Calculated properties

| compound | symmetry | method | modulus of rigidity (G) [GPa] | E-modulus [GPa] |
|---|---|---|---|---|
| mercury nickel oxide (Hg2Ni3O8) | C2/m | r²SCAN+U+rVV10 | 48 | 131 |
| ScHO | F-43m | r2SCAN meta-GGA | 89 | 226 |
| thorium sulfide (Th2S3) | Pnma | r2SCAN meta-GGA | 48 | 123 |
| Dy-Cu-Ga compound DyCu2Ga3 | P6/mmm | r2SCAN meta-GGA | 60 | 151 |